Computed values

formula & space group & system & method & remark & result \\
\hline
indium monobismuthide & P2/m & 3 + 3 superlattice & SCAN+rVV10 & - & calculated energy band gap 0.0 eV \\
SnPdCu & I4/mmm & - & r²SCAN & - & density of states within about 0.4 eV of the Fermi energy 0.364 states/eV per atom \\
Cs2Pb2AsP & R3m & 1 + 1 superlattice & HSE06 & - & calculated energy band gap 0.8 eV \\
Zn4SSeTe2 & I-4 & - & PET-MAD-S 1.6+D3(BJ) (machine-learned potential) & - & atomic volume 24 Å3/atom \\
Ca4LaLuGe2N2 & P4/mmm & 1 + 1 superlattice & LDA & - & density of states within about 0.4 eV of the Fermi energy 0.090 states/eV per atom \\
K2Au4AsP & I-4 & 1 + 1 superlattice & PET-OMat-S (machine-learned potential) & - & maximum zone-centre phonon frequency ω$_{max}$ of the modelled cell 429.9 cm^-1 \\
SrPt$_2$GeSi & P4/nmm & - & r²SCAN & doubtful: the cells may differ in a second way, such as a distortion that only some of them made, so their differences needn't come from the stated change & density of states within about 0.4 eV of the Fermi energy 0.447 states/eV per atom \\
WZrSe$_{4}$ & R3m & 1 + 1 superlattice & optB88-vdW & - & incompressibility 43 GPa \\